DFT results

We ran r²SCAN+rVV10//rev-vdW-DF2 on the elementary step C2H2* + * → CHC* + H* on C54-TiSi2(111) with Si termination (remark: the same calculation in rev-vdW-DF2 missed its lab check) and found that its activation barrier relative to the adsorbed reactant is 1.89 eV and its TS energy vs. gas-phase reactant is -0.72 eV.
We ran r²SCAN+rVV10 on the reaction Ge-H* + aniline → Ge-NHPh* + H2 on Si0.5Ge0.5(100), with OH on each dimer's Si and H on its Ge, on alternate sides of the row (1.22 nm² periodic slab model) (remark: one random arrangement of the alloy) and found that its H-H separation at the saddle point (bond formed in the reaction) is 1.67 Å, its d_TS(N–Ge) of the bond formed in the reaction is 2.12 Å, its d_TS(Ge–H) of the bond cleaved in the reaction is 2.30 Å, its d_TS(N–H) of the bond cleaved in the reaction is 1.04 Å and its lower bound on the imaginary frequency of the transition state is 253 cm⁻¹.
We ran LAK + Boltzmann transport with a constant mean free path on ScNiC2 (P4/nmm) (r2SCAN structure) (remark: the same calculation in r2SCAN missed its lab check; the mean Hall coefficient's sign depends on the scattering that is assumed) and found that its weak-field ordinary Hall coefficient at 295 K with the magnetic field along the a axis is 0.262 ×10⁻¹⁰ m³/C, its weak-field ordinary Hall constant at 295 K for a c-axis field (positive if hole-like) is 0.589 ×10⁻¹⁰ m³/C and its directionally averaged low-field Hall coefficient R_0 at T = 295 K is 0.371 ×10⁻¹⁰ m³/C.
We ran CCSD(T)//ωB97X-D3(BJ) on the gas-phase dissociative ionization e⁻ + CH3CF=CH2 → CH2=CF⁺ + CH3 + 2 e⁻ (parent molecule: 2-fluoropropene) and found that its 0 K thermochemical limit for the reaction is 13.34 eV.
We ran r2SCAN meta-GGA on an In atom (neighbours O at 2.06, 2.11, 2.12, 2.22 and 2.51 Å; nearest metal Ga at 2.94 Å; 5.33 Å from the defect) at an O vacancy (charge +1; the missing O was bonded to 1 In, 1 Ga and 2 Zn; nearest metals Ga at 1.9 Å, Zn at 2.0 Å, In at 2.5 Å, Zn at 2.6 Å and Zn at 3.3 Å) in amorphous InGaZnO4 (remark: a learned potential made the glass; it may ionize in a larger cell; this form is never the stable one in HSE06) and found that its integrated s spin density within the atom's PAW sphere is 0.005 electrons, its on-site p spin magnetisation within the PAW radius is 0.001 electrons and its on-site d spin population (PAW sphere) is 0.000 electrons.
When one Mo atom on suspended single-layer h-BN with a 21.8° tilt GB made of 5-7 rings, B-B bonded (saddle-point geometry for through-sheet diffusion) is calculated with r²SCAN+rVV10, the out-of-plane position relative to the sheet center plane is 0.24 Å, the Bader charge on the Mo atom is 0.76 e, the site-projected moment of Mo (Hirshfeld scheme) is 1.41 μ_B, the total spin moment M_tot is 2 μ_B, the minimum Mo–N distance is 1.94 Å and the minimum Mo–B distance is 1.94 Å.
We ran DD-r²SCAN on Os on Si's site in β-Si3N4 (P63/m) (net spin 1 μB at charge -1 and 0 μB at charge -2, in a metastable form at charge -2) (remark: one charge is never the lowest (negative U); a lower electronic state was found; such values missed their lab check) and found that its vertical emission energy for radiative electron capture at charge state -1 is 0.90 eV, its vertical electron photoionization energy of the defect in charge state -2 is 2.51 eV, its E_em for hole capture at q = -2 (vertical, if radiative) is 4.45 eV and its vertical optical ionization energy, hole to the valence band, initial charge state -1 is 6.05 eV.
When the F dopant at the O site of amorphous In-Ga-O with cation ratio In:Ga = 1:5 (on a threefold-coordinated O site with Ga neighbors at 1.80, 1.85 and 1.95 Å in the pristine host) is calculated with r2SCAN meta-GGA (remark: a learned potential made the glass; not checked against measurements; one site in one model), the ΔE for filling V_O with ½F2 (q = 0 → +1, E_F = E_CBM, negative if favorable) is -4.01 eV and the ΔE for filling V_O with ½F2 (q = +2 → +1, E_F = E_CBM, negative if favorable) is -5.48 eV.
When the gas-phase dissociation Ga(iPr)3 → Ga(iPr)2 + iPr is calculated with ωB97M-V//ωB97X-D3(BJ) (remark: not checked against measurements), the BDE(0 K) is 2.76 eV.
We ran r²SCAN+rVV10//rev-vdW-DF2 on the reaction CH3CH* + O* → CH2CH* + OH* on the Pt(111) surface (remark: not checked against measurements) and found that its ΔE_rxn (species adsorbed separately) is -0.21 eV.
When the reaction C2F3O2* + H* → CF3COOH at a full inhibitor layer of CF3COOH (bound by CF3COOH + OH* → C2O2F3* + H2O; 3.4 per nm²) on amorphous SiO2 with 4.1 OH per nm² (1.45 nm² cell) is calculated with ωB97M-V//r²SCAN+rVV10 (remark: r2SCAN+rVV10 missed its lab check on layers' densities and losses; one patch of a glass that a learned potential made; the slab has a lower form), the reaction energy including product desorption is 1.44 eV.
When wz-GaN with a cation-site Lu concentration of 4.17% (no applied stress, one SQS realization with cell contents Ga46Lu2N48) is calculated with GGA-PBEsol (remark: not checked against measurements), the k_t² is 1.9 %.
When Hf5Ge3 (P63/mcm) (r2SCAN structure) is calculated with HSE06 + Boltzmann transport with a constant relaxation time (remark: the same calculation in r2SCAN missed its lab check on Hall coefficients for a constant mean free path), the weak-field ordinary Hall coefficient at 295 K with the magnetic field along the a axis is -1.25 ×10⁻¹⁰ m³/C, the weak-field ordinary Hall constant at 295 K for a c-axis field (positive if hole-like) is 12.3 ×10⁻¹⁰ m³/C and the directionally averaged low-field Hall coefficient R_0 at T = 295 K is 3.28 ×10⁻¹⁰ m³/C.
We ran r²SCAN+rVV10//PBE0-D3(BJ) on the gas-phase reaction Ti(N(CH3)2)3Cp → Ti(CH3NCH2)(N(CH3)2)Cp + HN(CH3)2 (remark: not checked against measurements) and found that its 298 K enthalpy of reaction is 165.0 kJ mol⁻¹.
When a surface Al atom (bonded to 3 O, and to N of the adsorbate; 0.7 Å below the adsorbate-free surface's top heavy atom) beside intact adsorbed NH on a-Al2O3 (7.2 OH/nm²) (surface coverage 0.90 nm⁻²) is calculated with PBEsol ΔSCF on r²SCAN+rVV10 geometries (remark: one small patch, and a learned potential made the glass; the surface is metastable, as it has a lower form; its calibration, in a metal, may not carry over; at best metastable, as a reacted form is lower; a bond of the surface opens), the binding energy E_b of the aluminum 2p3/2 level with respect to the vacuum level of the surface without adsorbates (calibrated to one measured line) is 79.02 eV.
We ran r²SCAN+rVV10 on the clean Mo(100) surface after uptake of 2.5 F atoms/nm² (in-plane supercell area: 0.79 nm2) (remark: a rebuilt layer, which a real surface needn't reach; from a provisional projection; r2SCAN+rVV10's magnetism here may be an artefact) and found that its average ICOHP of the F-Mo bonds for added F coordinated to 2 Mo is -2.58 eV and its mean BO(F–Mo) by ICOBI, added F bonded to 2 Mo is 0.29.
We ran ωB97M-V/C-PCM//B3LYP-D4 on the aqueous cleavage of the Si-O bond of Si(OSiH3)2(CH3)-OSiH3 (a cluster model of a low-k organosilicate) by HF2⁻ with NH4⁺ (3 further explicit waters, etchant at 1 mol/L, its parts already together, associative path) (remark: this method missed its lab check; in ωB97M-V/SMD it lies below a neighboring minimum, so is no barrier from that side) and found that its activation free energy from the separated reactants to the first transition state (Si–F bond formation) at 25 °C is 66.1 kJ mol⁻¹ and its Gibbs free energy of TS2 (Si–O bond cleavage with H transfer) relative to the separated reactants at 25 °C is 66.8 kJ mol⁻¹.
We ran ωB97M-V//r²SCAN+rVV10 with a CCSD(T) cluster correction on the reaction Ge2H6(g) + H* → GeH3* + GeH4(g) (exchange with a surface group; the molecule's Ge atom gives one of its own H atoms to the leaving group, and takes the surface's) at a surface Ge atom on H-covered Ge(111) (1.25 nm² cell) (remark: not checked against measurements; the saddle covers only part of the step) and found that its barrier height referenced to the adsorbed state is 1.66 eV, its TS energy vs. separated reactants is 1.37 eV, its backward barrier from the adsorbed products is 1.89 eV and its ΔE‡_overall, largest rise from any state to a subsequent one, desorption step included is 1.66 eV.
We ran PBE0-D3(BJ)/SMD//B3LYP-D4 on F⁻-induced Si–N bond scission in the SiCN model cluster Si(CH3)3-NHSiH3 in water (1 M etchant, +3 explicit H2O, direct reaction, no adduct formed) (remark: this method missed its lab check; ωB97M-V's Si-N barriers are far below those from measured etch rates) and found that its effective activation Gibbs energy at 25 °C (maximum rise above the lowest preceding minimum, reactants included) is 105.8 kJ mol⁻¹ and its base-10 logarithm of the per-bond Eyring rate in s⁻¹ at 25 °C and an etchant concentration of 1 mol L⁻¹ is -5.7.
We ran HSE06 hybrid DFT on a Ta dopant on a W site (Ta_W) in 2H-tungsten diselenide (remark: this method missed its lab check) and found that its highest stable charge state is 0.00 e and its lowest value of q among the stable charge states is -1 e.
When (Mg, Si)-codoped w-AlN with Mg on 25% and Si on 25% of cation sites (no applied stress, one SQS realization with cell contents Al24Mg12Si12N48) is calculated with DFT-LDA, the open-circuit LA velocity along c, v_L^D is 10.45 km/s.
We ran r²SCAN ΔSCF on a Sb dopant on a Zr site (Sb_Zr) in monoclinic zirconia (charge +1, atom: O with 3 Zr at 2.10 to 2.18 Å and 1 Sb at 2.62 Å, 2.6 Å from the defect) (remark: such values missed their lab check) and found that its O 1s XPS chemical shift vs. the equivalent site in the defect-free crystal is -0.29 eV, its O 1s core-level binding energy shift relative to the average over O sites in the perfect crystal is -0.07 eV, its O 1s initial-state CLS vs. the equivalent site in defect-free bulk is -0.25 eV and its screening contribution to the O 1s binding-energy shift with respect to the corresponding site in the pristine crystal is -0.04 eV.
We ran scalar-relativistic r²SCAN on the Ge + Se system (two neutral atoms in free space) (lowest electronic state identified) and found that its energy of the next electron configuration found above the lowest at 0.45 Å separation is 0.66 eV, its energy of the next electron configuration found above the lowest at 0.5 Å separation is 0.66 eV, its energy of the next electron configuration found above the lowest at 0.6 Å separation is 0.06 eV and its energy of the next electron configuration found above the lowest at 0.7 Å separation is 0.68 eV.
When the reaction HI(g) → I(surface) + 1/2 H2(g) on clean Cu(111) surface after uptake of 13.7 I atoms/nm² (in-plane supercell area: 0.66 nm2) is calculated with r²SCAN+rVV10 (remark: this method missed its lab check; a rebuilt layer, which a real surface needn't reach; r2SCAN+rVV10's magnetism here may be an artefact), the average reaction energy from zero to this coverage is -1.06 eV.
When wurtzite GaN with Mg on 8.33% of the cation sites and Si on 8.33% of the cation sites (stress-free, one quasi-random Ga40Mg4Si4N48 cell, single domain) is calculated with r²SCAN+rVV10 (remark: this method missed its lab check), the piezoelectric modulus d33 is 2.9 pm/V, the piezoelectric modulus d31 is -1.5 pm/V, the piezoelectric modulus d15 is -3.3 pm/V and the d33,f with in-plane substrate clamping, along c is 2.13 pm/V.
We ran PBEsol on HSE06 geometries on a H interstitial defect (H_i) in 3C-gallium phosphide (charge 0, spin 1/2, about C3v symmetry, nucleus: Ga with 4 P at 2.36 Å, 3.87 Å from the atom with the most spin, mean of 3 alike) (remark: this charge is never the stable one; the isotropic part lacks core polarization) and found that its ⁶⁹Ga isotropic hyperfine coupling is 61.9 MHz and its dipolar hyperfine coupling T(⁶⁹Ga) (A∥ = A_iso + 2T) is 3.33 MHz.
We ran non-spin-polarized r²SCAN+rVV10//rev-vdW-DF2 in VASP on the reaction AlH2(EtCp)* → AlH(EtCp)* + H* on CoAl(110) (remark: the same calculation in rev-vdW-DF2 missed its lab check; these minima needn't be the lowest) and found that its E_a,fwd (from the adjacent pre-TS minimum) is 0.055 eV and its intrinsic reverse barrier from the local minimum adjoining the transition state on the product side is 0.055 eV.
When an O atom (neighbours Ga at 1.81 Å (which has 4 O), In at 2.18 Å (7 O), In at 2.21 Å (6 O), In at 2.63 Å (5 O); 2.59 Å from the defect) at interstitial H (charge -1; as H on metal; nearest metals In at 1.9 Å, In at 2.0 Å, Ga at 2.8 Å, Ga at 3.0 Å and In at 3.1 Å) in amorphous indium gallium zinc oxide with an atomic ratio of In:Ga:Zn = 10:1:1 is calculated with r2SCAN meta-GGA (remark: not checked against measurements; a learned potential made the glass; usually not the lowest form at this charge; without the cell's charged background, about 0.2 eV higher per unit of positive charge; with the core hole its sign may differ), the initial-state O 1s core-level binding energy shift relative to the O average in the defect-free film is -0.07 eV and the ΔE_B(O 1s, initial state) with respect to the same site in the defect-free cell is -0.47 eV.
We ran r²SCAN+rVV10 on NH3/anatase-TiO2(101), clean surface (molecularly adsorbed at 0.86 per nm²) and found that its adsorption energy, defined as E(adsorbate/surface) − E(surface) − E(free adsorbate) is -1.30 eV.
We ran B2GP-PLYP-D3(BJ)//ωB97X-D3(BJ) on the gas-phase dissociative ionization e⁻ + C6H5Br → C6H4Br⁺ (SMILES Brc1[c]cccc1) + H + 2 e⁻ (parent molecule: bromobenzene) (remark: this method's mean absolute error is over its lab check's limit) and found that its 0 K thermochemical limit for the reaction is 13.32 eV.
We ran r²SCAN+rVV10 on a surface Al atom (bonded to 6 Al, and to Cl and Mo of the adsorbate; 0.3 Å above the adsorbate-free surface's top heavy atom) beside the adsorbed product of the step MoOCl4 → MoOCl3* + Cl* on bare Al(111) (coverage 0.91 per nm²) (remark: the product may have lower forms) and found that its shortest Al–Al bond length is 2.80 Å, its max. Al-Al bond distance is 2.91 Å, its d(Al–Cl_ads) is 2.34 Å and its d(Al–Mo_ads) is 2.90 Å.
We ran r²SCAN+rVV10 on wurtzite AlN with Sc on 37.5% of the cation sites (stress-free, one quasi-random Al30Sc18N48 cell) and found that its density (ρ) is 3.399 g/cm³, its effective polar phonon frequency perpendicular to the c axis is 609 cm⁻¹ and its effective polar phonon frequency (∥ c) is 487 cm⁻¹.